{"formula": "BaSbAsP", "sg": "C2", "xc": "HSE06", "remark": "doubtful: it includes the strain energy of another functional's geometry", "mixing enthalpy with respect to C2/m BaSbAs2 and C2/m BaSbP2 [meV/atom]": 9.772}